Calculated properties

Formula & Symmetry & System & Theory & Remark & Result \\
\hline
amorphous In-Ga-Zn oxide (In:Ga:Zn = 2:1:1) & - & Zn atom (bonded to 4 O; 3.52 Å from the defect) at interstitial H (charge -1; as a hydroxyl; nearest metals Zn at 2.1 Å, Zn at 2.3 Å, Ga at 2.3 Å, In at 2.7 Å and In at 3.0 Å) & r²SCAN & such values missed their lab check; a learned potential made the glass; it may ionize in a larger cell; metals trap two of the electrons, and in HSE06 such forms are almost never as stable as charge +1; the sign means little, as η is near 1 & ⁶⁷Zn C_Q -24.4 MHz; η$_{Q}$ 0.96 \\
HNMe2 adsorbed on bare Mo(110) & - & coverage 0.89 per nm², intact & rev-vdW-DF2 & the same calculation in r2SCAN+rVV10 missed its lab check & electronic adsorption energy ΔE$_{ads}$, exothermic negative -1.31 eV \\
SiCl$_{2}$SiCl$_{3}$* → SiCl$_{3}$* + SiCl$_{2}$* on Si-terminated IrSi(011) (b < a < c) & - & - & RPBE//rev-vdW-DF2 & not checked against measurements & reaction energy E$_{rxn}$, non-interacting separate adsorbates -1.30 eV \\
gaseous PtI4 & - & name: platinum tetraiodide & ωB97M-V without VV10//ωB97X-D3(BJ) & - & permanent dipole moment (PDM) 0.01 D \\
Ga$_{2}$O$_{3}$ with an amorphous structure & - & O atom (bonded to 3 Ga at 1.88 to 2.11 Å), quenched sample no. 3, free of defects & LAK on r2SCAN geometries & such values missed their lab check; a learned potential made the glass & ¹⁷O QCC (C_Q) 2.91 MHz \\
a-In–Ga–Zn–O with cation ratio In:Ga:Zn = 2:3:1 & - & Ga atom (neighbours O at 1.79, 1.82, 1.88 and 1.96 Å; nearest metal In at 2.93 Å; 3.06 Å from the defect) at an O vacancy (charge +2; the missing O was bonded to 1 In, 1 Ga and 1 Zn; nearest metals In at 2.8 Å, Zn at 2.9 Å, Ga at 3.1 Å, In at 3.3 Å and Ga at 3.5 Å) & HSE06 on r2SCAN geometries & such values missed their lab check; a learned potential made the glass; includes a lasting rearrangement of the glass & ⁷¹Ga QCC (C_Q) 29.9 MHz; η$_{Q}$ 0.88 \\
NbSi2 & P6222 & free-standing 0.45 nm diameter [10-10] nanowire, 9 atoms per repeat, as Nb3Si6, 300 K, current along the wire & PBEsol + non-self-consistent spin-orbit coupling on rescaled r2SCAN geometries & not checked against measurements; partly reconstructed from the ideal cut; very sensitive to the Fermi level & ballistic conductance G$_{b}$ with E$_{F}$ shifted by -0.2 eV 1.86 G₀; ballistic conductance G$_{b}$ with E$_{F}$ shifted by -0.1 eV 2.31 G₀; ballistic conductance G$_{b}$ with E$_{F}$ shifted by +0.1 eV 1.21 G₀; ballistic conductance G$_{b}$ with E$_{F}$ shifted by +0.2 eV 1.65 G₀ \\
antipolar Pbca Hf$_{0.5}$Zr$_{0.5}$O$_{2}$ with a cation-site Ca fraction of 3.12% and O-site vacancy fractions of 1.56% compensating plus 1.56% uncompensated & - & fully relaxed, single Zr$_{16}$Hf$_{15}$CaO$_{62}$ SQS & LDA & not checked against measurements & ΔE relative to the polar Pca2_1 phase -10.0 meV per formula unit \\